First-principles data

1. hexagonal CsCaCO3F (P-6m2): SevenNet-0 (machine-learned potential) lowest optical phonon frequency at Γ (imaginary shown as negative) -137.6 cm-1
2. tetragonal Ti2Pt2GaSb (I-42d): DD-RSH-CAM calculated smallest valence-to-conduction band gap at the same k-point 1.157 eV
3. Pt, uniaxial [001] strain of +3%: WC ρλ perpendicular to the c-axis 3.514 10⁻¹⁶ Ω m², ρλ figure of merit for c-axis transport 3.640 10⁻¹⁶ Ω m², strain-induced change in total energy 5.820 meV atom⁻¹, σ (uniaxial, tension positive) 4.080 GPa
4. monoclinic Al3BNP3 (Cm), at 6 GPa: r²SCAN (remark: without LO-TO splitting) highest phonon wavenumber at q = 0 (without LO–TO splitting) 725 cm-1
5. rhombohedral TaS2 (R-3m), uniaxial [1-100] strain of -2.4%: rVV10 density of states within about 0.2 eV of the Fermi energy 0.517 states/eV per atom, average Fermi velocity 5.123 10⁵ m/s, strain-induced change in total energy 5.465 meV atom⁻¹, σ (uniaxial, tension positive) -3.651 GPa
6. orthorhombic Mg2InPN4 (Pmn2_1): r²SCAN static dielectric constant κ 9.2
7. rhombohedral AlPbP (R3m): r²SCAN mass per unit volume 5.698 g/cm^3, average nearest-neighbor distance 2.502 Å, lattice parameter along the a axis 3.797 Å, c-axis lattice parameter 37.14 Å, mean distance d_avg of the 4 nearest atoms from the Pb site 3.315 Å
8. orthorhombic Zr2AuCu (Pmm2): r2SCAN+rVV10 (remark: doubtful: it includes the strain energy of another functional's geometry) formation enthalpy -0.31 eV atom⁻¹
9. rhombohedral ordered PbS0.25Se0.5Te0.25 (R3m), under biaxial strain of +3% in the (11-20) plane: r²SCAN (remark: without LO-TO splitting) highest phonon wavenumber at q = 0 (without LO–TO splitting) 199 cm-1
10. monoclinic Tl2SnCd2Te4 (C2/m), with the lattice vectors of Tl2SnZn2Te4: r²SCAN calculated energy band gap 0.55 eV
11. orthorhombic SrMgLa2 (Pmm2): HSE06 lowest optical phonon frequency at Γ (imaginary shown as negative) 36.27 cm-1
12. tetragonal Zr2N (P4_2/mnm), with the lattice vectors of Ti2N: LDA density of states within about 0.2 eV of the Fermi energy 0.498 states/eV per atom
13. trigonal ordered In0.375Ga0.625Se0.625S0.375 (P3m1), at 4 GPa: HSE06+D3(BJ) atomic volume 22.2 Å³ per atom
14. tetragonal Ni4PdPt3 (I4/mmm): r2SCAN+rVV10 atomic volume 12.9 Å³ per atom
15. LiLuOS (P4/nmm): PBEsol static dielectric constant κ 26.6
16. monoclinic ScAgSSe (Cm): MACE-MPA-0 (machine-learned potential) lowest optical phonon frequency at Γ (imaginary shown as negative) 58.20 cm-1
17. tetragonal BeHg3S4 (I-42m): PBEsol bulk modulus B 68 GPa
18. rhombohedral CaBi2SnO6 (R3), uniaxial [11-20] strain of +1%: r²SCAN atomic volume 15.0 Å³ per atom
19. monoclinic MgCuGaSe3 (Cm): PET-MAD-S 1.6 (machine-learned potential) formation enthalpy -0.85 eV atom⁻¹
20. B2 PdIn, uniaxial [111] strain of +2.25%: PBEsol density of states within about 0.2 eV of the Fermi energy 0.355 states/eV per atom, average Fermi velocity 9.882 10⁵ m/s, strain-induced change in total energy 3.646 meV atom⁻¹, σ (uniaxial, tension positive) 3.098 GPa
21. InAlSe2 (R3m): PBEsol Voigt–Reuss–Hill shear modulus 29.53 GPa, aggregate Young's modulus Y (VRH) 74.39 GPa, single-crystal elastic constant C11 93.22 GPa, single-crystal elastic constant C12 33.25 GPa, single-crystal elastic constant C13 29.59 GPa, single-crystal elastic constant C33 92.96 GPa
22. rhombohedral NiPt (R-3m), under biaxial strain of +2.25% in the (10-10) plane: HSE06 atomic volume 14.0 Å³ per atom
23. cubic Ba2NiSbO6 (Fm-3m): PBEsol (remark: without LO-TO splitting) highest phonon wavenumber at q = 0 (without LO–TO splitting) 617 cm-1
24. tetragonal YCu2Si2 (I4/mmm): r2SCAN+rVV10 atomic volume 15.4 Å³ per atom